DFT results

We ran r2SCAN meta-GGA on tetragonal Tb₂BiO₂ in I4/mmm and found that its electrons per atom (filled shells, O 2p) is 4.8 and its band centre from the Fermi level (filled shells, O 2p) is -4.82 eV.
When orthorhombic Mg₃Pd₄In₄ in Immm is calculated with r2SCAN meta-GGA, the electrons per atom (filled shells, Pd 4d) is 9.5, the band centre from the Fermi level (filled shells, Pd 4d) is -3.21 eV, the electrons per atom (filled shells, In 5s) is 1.2, the band centre from the Fermi level (filled shells, In 5s) is -5.60 eV, the electrons per atom (filled shells, In 5p) is 2.2 and the band centre from the Fermi level (filled shells, In 5p) is -3.32 eV.
When Ba8RhPdAu2 in P2/m is calculated with r2SCAN meta-GGA, the electrons per atom (filled shells, Ba 5p) is 6.0, the band centre from the Fermi level (filled shells, Ba 5p) is -14.35 eV, the electrons per atom (filled shells, Rh 4d) is 9.1, the band centre from the Fermi level (filled shells, Rh 4d) is -1.80 eV, the electrons per atom (filled shells, Pd 4d) is 9.7 and the band centre from the Fermi level (filled shells, Pd 4d) is -2.88 eV.
When PdCuGa in C2/m is calculated with r2SCAN meta-GGA, the electrons per atom (filled shells, Ga 4p) is 2.4 and the band centre from the Fermi level (filled shells, Ga 4p) is -4.12 eV.
When hexagonal AgTa₃S₆ in P6₃/mcm is calculated with r2SCAN meta-GGA, the electrons per atom (filled shells, Ag 4d) is 9.8, the band centre from the Fermi level (filled shells, Ag 4d) is -3.75 eV, the electrons per atom (filled shells, Ta 5d) is 3.9, the electrons per atom (filled shells, S 3p) is 4.5 and the band centre from the Fermi level (filled shells, S 3p) is -3.74 eV.
When tetragonal Na₂GaAlTe₄ in I4̄ is calculated with r2SCAN+rVV10, the electrons per atom (filled shells, Ga 4s) is 1.1, the band centre from the valence band top (filled shells, Ga 4s) is -6.80 eV, the electrons per atom (filled shells, Ga 4p) is 1.9, the electrons per atom (filled shells, Al 3p) is 1.9, the electrons per atom (filled shells, Te 5s) is 1.7 and the band centre from the valence band top (filled shells, Te 5s) is -10.51 eV.
We ran r2SCAN meta-GGA on tetragonal Pd₅Au₂Sn in I4/mmm and found that its electrons per atom (filled shells, Sn 5p) is 2.4 and its band centre from the Fermi level (filled shells, Sn 5p) is -4.21 eV.
When tetragonal Ba₈As₅Cl in I4̄ is calculated with r2SCAN+rVV10, the electrons per atom (filled shells, Ba 5p) is 6.0, the band centre from the valence band top (filled shells, Ba 5p) is -13.21 eV, the electrons per atom (filled shells, As 4s) is 1.8, the band centre from the valence band top (filled shells, As 4s) is -8.76 eV, the electrons per atom (filled shells, As 4p) is 5.0 and the band centre from the valence band top (filled shells, As 4p) is -0.84 eV.
When orthorhombic Ta₂S in Pbcm is calculated with r2SCAN meta-GGA, the electrons per atom (filled shells, Ta 5d) is 4.0, the band centre from the Fermi level (filled shells, Ta 5d) is -2.76 eV, the electrons per atom (filled shells, S 3p) is 4.4 and the band centre from the Fermi level (filled shells, S 3p) is -5.44 eV.
When YNi3AlB in P6/mmm is calculated with r2SCAN meta-GGA, the electrons per atom (filled shells, B 2p) is 2.7 and the band centre from the Fermi level (filled shells, B 2p) is -4.46 eV.
We ran r2SCAN meta-GGA on orthorhombic TiCoPtCu in Pmmm and found that its electrons per atom (filled shells, Cu 3d) is 9.7 and its band centre from the Fermi level (filled shells, Cu 3d) is -3.55 eV.
When orthorhombic Ba₃MnN₄ in Pbca is calculated with r2SCAN meta-GGA, the electrons per atom (filled shells, Ba 5p) is 5.9, the band centre from the Fermi level (filled shells, Ba 5p) is -13.40 eV, the electrons per atom (filled shells, Mn 3d) is 5.0, the band centre from the Fermi level (filled shells, Mn 3d) is -4.58 eV, the electrons per atom (filled shells, N 2p) is 4.3 and the band centre from the Fermi level (filled shells, N 2p) is -3.20 eV.